Within optB86b-vdW, an untwisted (0°) bilayer of CdCl2 atop HfSe2 with the bottom-to-top stacking sequence AbC BcA (stacking listed bottom to top, anions in uppercase, layers strained to a common in-plane lattice constant) (remark: not checked against measurements) is found to have a vacuum-aligned VBM (upper-side vacuum) of -5.667 eV and a vacuum-aligned CBM (top-side vacuum reference) of -5.083 eV.
Within HSE06 on r2SCAN+rVV10 geometries, two-layer GeI2 in parallel orientation (bottom layer AbC, top layer BcA) (site order: bottom to top, uppercase = anion) (remark: not checked against measurements) is found to have a VBM relative to the vacuum level above (at 0.24 of the way from Γ to K) of -6.237 eV, a layer 1 character of the valence-band maximum (bottom layer = 1) of 50 %, a layer 2 character of the valence-band maximum (bottom layer = 1) of 50 %, an E_CBM at Γ w.r.t. the vacuum above the top surface of -3.533 eV, a layer-projected weight of the conduction band minimum (CBM) on layer 1 from the bottom of 50 % and a layer-projected weight of the conduction band minimum (CBM) on layer 2 from the bottom of 50 %.
a bilayer of GaSe-type Ga2SSe (S-Ga-Ga-Se from the bottom) in AbbA CaaC stacking (site order: bottom to top, uppercase = anion) was studied in optB86b-vdW (remark: not checked against measurements), where its vacuum-aligned VBM (upper-side vacuum) equals -5.601 eV and its vacuum-aligned CBM (top-side vacuum reference) equals -3.939 eV.
a single CuInP2S6-type layer of CuLaP2Se6 (up-polarized, optimized from a polar initial structure) was studied in DFT (PBEsol) (remark: not checked against measurements; another form is lower than the polar one), where its vacuum-aligned VBM (upper-side vacuum) equals -5.662 eV and its vacuum-aligned CBM (top-side vacuum reference) equals -4.185 eV.
Within DFT-LDA, a bilayer of HfSSe (S-Hf-Se from the bottom) in AbC BaC stacking (site order: bottom to top, uppercase = anion) (remark: not checked against measurements) is found to have a vacuum-aligned VBM (upper-side vacuum) of -5.822 eV and a vacuum-aligned CBM (top-side vacuum reference) of -5.431 eV.
an α-In2Se3-type monolayer of Ga2Se2Te (Se-Ga-Te-Ga-Se from the bottom) (relaxed from a polar starting structure with the fourfold-coordinated metal at the bottom and the sixfold-coordinated one on top) was studied in r2SCAN+rVV10 (remark: not checked against measurements; rough, as the gap is nearly or fully closed; the polar form is unstable; another form is lower than the polar one), where its valence band edge Ev at the zone centre relative to the vacuum above the top surface equals -5.347 eV and its E_CBM at Γ w.r.t. the vacuum above the top surface equals -5.220 eV.
Within HSE06 on r2SCAN+rVV10 geometries, a single CuInP2S6-type layer of AgScP2S6 (up-polarized, optimized from a polar initial structure) (remark: not checked against measurements; it has no polar well) is found to have a VBM energy at K with the top-side vacuum level set to zero of -6.852 eV and a K-point conduction-band minimum (CBM) measured from the upper-surface vacuum level of -3.790 eV.
a bilayer of SnSSe (Se-Sn-S from the bottom) on ZrS2 in AbC BaC stacking (sites lettered from the bottom, anions in capitals, strained to a common lattice) was studied in optB86b-vdW (remark: not checked against measurements), where its vacuum-aligned VBM (upper-side vacuum) equals -6.307 eV and its vacuum-aligned CBM (top-side vacuum reference) equals -5.751 eV.
a 6-layer stack of MoS2 in AbA BcB CaC BcB CaC BcB stacking (sites lettered from the bottom, anions in capitals) was studied in HSE06 on r2SCAN+rVV10 geometries (remark: not checked against measurements), where its valence band edge Ev at the zone centre relative to the vacuum above the top surface equals -5.715 eV, its layer 1 character of the valence-band maximum (bottom layer = 1) equals 2 %, its layer 2 character of the valence-band maximum (bottom layer = 1) equals 14 %, its layer 3 character of the valence-band maximum (bottom layer = 1) equals 31 %, its layer 4 character of the valence-band maximum (bottom layer = 1) equals 30 % and its layer 5 character of the valence-band maximum (bottom layer = 1) equals 19 %.
an untwisted (0°) bilayer of CdCl2 atop SnSe2 with the bottom-to-top stacking sequence AbC BcA (stacking listed bottom to top, anions in uppercase, layers strained to a common in-plane lattice constant) was studied in HSE06 on r2SCAN+rVV10 geometries (remark: not checked against measurements), where its valence band maximum at 0.25 of the way from Γ to M relative to the upper vacuum level equals -6.493 eV, its layer 1 character of the valence-band maximum (bottom layer = 1) equals 100 %, its layer 2 character of the valence-band maximum (bottom layer = 1) equals 0.00 %, its conduction band minimum at M relative to the top vacuum level equals -5.032 eV, its layer-projected weight of the conduction band minimum (CBM) on layer 1 from the bottom equals 99 % and its layer-projected weight of the conduction band minimum (CBM) on layer 2 from the bottom equals 1 %.
Within r2SCAN+rVV10, an antiparallel bilayer of GaSe-type GaTe in AbbA CbbC stacking (site order: bottom to top, uppercase = anion) (remark: not checked against measurements) is found to have a VBM relative to the vacuum level above (at 0.12 of the way from Γ to K) of -5.124 eV, a layer 1 character of the valence-band maximum (bottom layer = 1) of 50 %, a layer 2 character of the valence-band maximum (bottom layer = 1) of 50 %, a conduction band minimum at M relative to the top vacuum level of -3.832 eV, a layer-projected weight of the conduction band minimum (CBM) on layer 1 from the bottom of 50 % and a layer-projected weight of the conduction band minimum (CBM) on layer 2 from the bottom of 50 %.
Within HSE06 on r2SCAN+rVV10 geometries, a bilayer of SnSSe (S-Sn-Se from the bottom) on SnSSe (Se-Sn-S from the bottom) in AcB CbA stacking (site order: bottom to top, uppercase = anion) (remark: not checked against measurements) is found to have a valence band maximum at 0.08 of the way from Γ to M relative to the upper vacuum level of -6.590 eV, a layer 1 character of the valence-band maximum (bottom layer = 1) of 50 %, a layer 2 character of the valence-band maximum (bottom layer = 1) of 50 %, a conduction band minimum at M relative to the top vacuum level of -5.062 eV, a layer-projected weight of the conduction band minimum (CBM) on layer 1 from the bottom of 50 % and a layer-projected weight of the conduction band minimum (CBM) on layer 2 from the bottom of 50 %.
a parallel bilayer of GaSe-type AlSe on GaSe in AbbA CaaC stacking (stacking listed bottom to top, anions in uppercase, layers strained to a common in-plane lattice constant) was studied in rev-vdW-DF2 with spin-orbit coupling (remark: not checked against measurements), where its VBM relative to the vacuum level above (at 0.14 of the way from Γ to K) equals -5.667 eV, its layer 1 character of the valence-band maximum (bottom layer = 1) equals 62 %, its layer 2 character of the valence-band maximum (bottom layer = 1) equals 38 %, its conduction band minimum at M relative to the top vacuum level equals -4.121 eV, its layer-projected weight of the conduction band minimum (CBM) on layer 1 from the bottom equals 36 % and its layer-projected weight of the conduction band minimum (CBM) on layer 2 from the bottom equals 64 %.
Within rev-vdW-DF2, a parallel bilayer of GaSe-type AlS on GaS in AbbA CaaC stacking (stacking listed bottom to top, anions in uppercase, layers strained to a common in-plane lattice constant) (remark: not checked against measurements) is found to have a vacuum-aligned VBM (upper-side vacuum) of -6.160 eV and a vacuum-aligned CBM (top-side vacuum reference) of -4.328 eV.
a bilayer of GaSe-type Ga2SSe (S-Ga-Ga-Se from the bottom) on GaS in AbbA BaaB stacking (sites lettered from the bottom, anions in capitals, strained to a common lattice) was studied in optB86b-vdW (remark: not checked against measurements), where its vacuum-aligned VBM (upper-side vacuum) equals -5.825 eV and its vacuum-aligned CBM (top-side vacuum reference) equals -3.878 eV.
Within HSE06 on r2SCAN+rVV10 geometries, an α-In2Se3-structured In2Te3 single layer (relaxed from a polar starting structure with the fourfold-coordinated metal at the bottom and the sixfold-coordinated one on top) (remark: not checked against measurements) is found to have a valence band maximum at 0.29 of the way from Γ to M relative to the upper vacuum level of -5.974 eV and an E_CBM at Γ w.r.t. the vacuum above the top surface of -4.683 eV.
Within DFT-LDA, a bilayer of GaSe-type GaInSe2 (Se-In-Ga-Se from the bottom) on ZrSe2 in AbC BaaB stacking (sites lettered from the bottom, anions in capitals, strained to a common lattice) (remark: not checked against measurements) is found to have a vacuum-aligned VBM (upper-side vacuum) of -5.559 eV and a vacuum-aligned CBM (top-side vacuum reference) of -5.157 eV.
an InTe monolayer with the GaSe structure on polar monolayer Ga2Se3 with the α-In2Se3 structure (√3×√3 on 2×2 cells, rotated by 30°, the polar layer strained to fit, the polar layer's dipole away from GaSe-type InTe, which lies on its sixfold side) was studied in rev-vdW-DF2 with spin-orbit coupling (remark: not checked against measurements), where its valence band maximum relative to the vacuum above (at 0.33 of the way from Γ to M in the supercell's folded zone) equals -5.429 eV, its layer 1 character of the valence-band maximum (bottom layer = 1) equals 11 %, its layer 2 character of the valence-band maximum (bottom layer = 1) equals 89 %, its conduction-band minimum (CBM) at Γ in the folded zone, measured from the upper vacuum level equals -4.916 eV, its layer-projected weight of the conduction band minimum (CBM) on layer 1 from the bottom equals 99 % and its layer-projected weight of the conduction band minimum (CBM) on layer 2 from the bottom equals 1 %.
monolayer SiTe in the SnS structure (optimized from a polar starting geometry) was studied in DFT (PBEsol) (remark: not checked against measurements; another form is lower than the polar one), where its vacuum-aligned VBM (upper-side vacuum) equals -3.579 eV and its vacuum-aligned CBM (top-side vacuum reference) equals -3.395 eV.
a bilayer of WSSe (S-W-Se from the bottom) on WSSe (Se-W-S from the bottom) in AbA BcB stacking (at +4% biaxial strain, sites lettered from the bottom, anions in capitals) was studied in optB86b-vdW (remark: not checked against measurements), where its vacuum-aligned VBM (upper-side vacuum) equals -4.612 eV and its vacuum-aligned CBM (top-side vacuum reference) equals -4.194 eV.
a bilayer of GaSe-type GaInS2 (S-In-Ga-S from the bottom) on HfSe2 in AbC BaaB stacking (sites lettered from the bottom, anions in capitals, strained to a common lattice) was studied in optB86b-vdW (remark: not checked against measurements), where its vacuum-aligned VBM (upper-side vacuum) equals -5.345 eV and its vacuum-aligned CBM (top-side vacuum reference) equals -4.883 eV.
an antiparallel bilayer of H-WTe2 on HfS2 in AbC AcA stacking (stacking listed bottom to top, anions in uppercase, layers strained to a common in-plane lattice constant) was studied in rev-vdW-DF2 with spin-orbit coupling (remark: not checked against measurements; rough, as the gap is nearly or fully closed), where its VBM energy at K with the top-side vacuum level set to zero equals -4.678 eV, its layer 1 character of the valence-band maximum (bottom layer = 1) equals 1 %, its layer 2 character of the valence-band maximum (bottom layer = 1) equals 99 %, its conduction band minimum at M relative to the top vacuum level equals -4.904 eV, its layer-projected weight of the conduction band minimum (CBM) on layer 1 from the bottom equals 98 % and its layer-projected weight of the conduction band minimum (CBM) on layer 2 from the bottom equals 2 %.
Within rev-vdW-DF2 with spin-orbit coupling, an antiparallel bilayer of GaSe-type AlSe on ZrS2 in AbC BaaB stacking (sites lettered from the bottom, anions in capitals, strained to a common lattice) (remark: not checked against measurements) is found to have a VBM relative to the vacuum level above (at 0.28 of the way from Γ to K) of -6.029 eV, a layer 1 character of the valence-band maximum (bottom layer = 1) of 12 %, a layer 2 character of the valence-band maximum (bottom layer = 1) of 88 %, a conduction band minimum at M relative to the top vacuum level of -5.403 eV, a layer-projected weight of the conduction band minimum (CBM) on layer 1 from the bottom of 99 % and a layer-projected weight of the conduction band minimum (CBM) on layer 2 from the bottom of 1 %.
Within rev-vdW-DF2 with spin-orbit coupling, a bilayer of GaSe-type GaInS2 (S-In-Ga-S from the bottom) on GaSe in AbbA CaaC stacking (stacking listed bottom to top, anions in uppercase, layers strained to a common in-plane lattice constant) (remark: not checked against measurements) is found to have a VBM relative to the vacuum level above (at 0.18 of the way from Γ to K) of -5.625 eV, a layer 1 character of the valence-band maximum (bottom layer = 1) of 80 %, a layer 2 character of the valence-band maximum (bottom layer = 1) of 20 %, an E_CBM at Γ w.r.t. the vacuum above the top surface of -4.602 eV, a layer-projected weight of the conduction band minimum (CBM) on layer 1 from the bottom of 13 % and a layer-projected weight of the conduction band minimum (CBM) on layer 2 from the bottom of 87 %.